{"formula": "copper nickel cobalt oxide CuNiCo2O4", "sg": "No. 10", "xc": "r²SCAN", "remark": "doubtful: two programs disagree under PBEsol", "extinction coefficient at 589 nm": 1.890, "extinction coefficient at 193 nm": 1.475}
{"formula": "tungsten molybdenum oxide W3MoO12", "sg": "No. 107", "case": "-1.2% uniaxial strain along [100]", "xc": "r²SCAN", "remark": "doubtful", "extinction coefficient at 589 nm": 0.447}
{"formula": "Pt5Ru", "sg": "Cmmm", "xc": "PBEsol", "remark": "doubtful: two programs disagree under PBEsol", "extinction coefficient at 589 nm": 5.298}
{"formula": "BaNiSe2O8", "sg": "No. 148", "xc": "PBE0", "extinction coefficient at 589 nm": 0.000}
{"formula": "TiCo5Al4", "sg": "P4/mmm", "xc": "PBEsol", "remark": "doubtful", "extinction coefficient at 589 nm": 2.990}
{"formula": "As4Se2S3", "sg": "No. 15", "case": "-3.6% uniaxial strain along [100]", "xc": "revPBE0", "remark": "doubtful", "extinction coefficient at 589 nm": 0.002}
{"formula": "hafnium vanadium sulfide Hf2VS6", "sg": "No. 148", "case": "at 2 GPa", "xc": "OFR2", "remark": "doubtful", "extinction coefficient at 589 nm": 1.504}
{"formula": "In2Al2SbAs3", "sg": "Cmmm", "xc": "rMS-RPBEl", "remark": "doubtful", "extinction coefficient at 589 nm": 3.570}
{"formula": "indium molybdenum tungsten nitride In2MoWN6", "sg": "No. 146", "xc": "PBEsol", "remark": "doubtful: two programs disagree under PBEsol", "extinction coefficient at 589 nm": 1.115}
{"formula": "strontium bismuth oxide SrBi2O6", "sg": "No. 162", "case": "+3% uniaxial strain along [11-20]", "xc": "PBEsol", "remark": "doubtful: two programs disagree under PBEsol", "extinction coefficient at 589 nm": 0.343}
{"formula": "scandium tin nitride Sc3SnN2", "sg": "No. 194", "case": "at 6 GPa", "xc": "TPSS", "remark": "doubtful", "extinction coefficient at 589 nm": 3.120}
{"formula": "silver tin thallium sulfide AgSnTlS3", "sg": "No. 63", "case": "-0.8% biaxial strain in the (001) plane", "xc": "HSE06", "remark": "doubtful", "extinction coefficient at 589 nm": 0.373}
{"formula": "Mg3HgAg2", "sg": "P4/mmm", "xc": "r²SCAN-L", "remark": "doubtful", "extinction coefficient at 589 nm": 4.940}
{"formula": "Mo4GeC2P", "sg": "P-6m2", "xc": "r²SCAN", "remark": "doubtful: two programs disagree under PBEsol", "extinction coefficient at 589 nm": 3.589}
{"formula": "cadmium zinc sulfide Cd4ZnS5", "sg": "No. 119", "case": "-1.6% biaxial strain in the (001) plane", "xc": "r²SCAN", "remark": "doubtful", "extinction coefficient at 589 nm": 0.240}
{"formula": "Hg3S2Se", "sg": "No. 115", "xc": "r²SCAN", "remark": "doubtful: two programs disagree under PBEsol", "extinction coefficient at 589 nm": 0.778}
{"formula": "CaReF6", "sg": "R-3", "case": "-0.8% uniaxial strain along [0001]", "xc": "PBEsol", "extinction coefficient at 589 nm": 0.000}
{"formula": "In3PAsSb", "sg": "No. 6", "case": "-2.4% uniaxial strain along [100]", "xc": "PBEsol", "remark": "doubtful", "extinction coefficient at 589 nm": 1.481}
{"formula": "tungsten silicide W2Si", "sg": "No. 162", "case": "+2% biaxial strain in the (0001) plane", "xc": "r²SCAN", "remark": "doubtful: two programs disagree under PBEsol", "extinction coefficient at 589 nm": 2.514}
{"formula": "Pb4SSe2Te", "sg": "No. 66", "xc": "mTASK", "remark": "doubtful", "extinction coefficient at 589 nm": 0.194}
{"formula": "In4Al2Sb3As3", "sg": "No. 115", "case": "+2.4% biaxial strain in the (001) plane, other dimensions held", "xc": "TASK", "remark": "doubtful", "extinction coefficient at 589 nm": 0.543}
{"formula": "vanadium niobium germanide VNbGe2", "sg": "No. 187", "case": "at 5 GPa", "xc": "PBEsol", "remark": "doubtful", "extinction coefficient at 589 nm": 2.151}
{"formula": "GeAsS3", "sg": "No. 12", "case": "on the lattice of SiAsS3", "xc": "rev-vdW-DF2", "remark": "doubtful", "extinction coefficient at 589 nm": 0.863}
{"formula": "B20 FeSi", "xc": "r²SCAN", "remark": "doubtful: two programs disagree under PBEsol", "extinction coefficient at 589 nm": 2.286}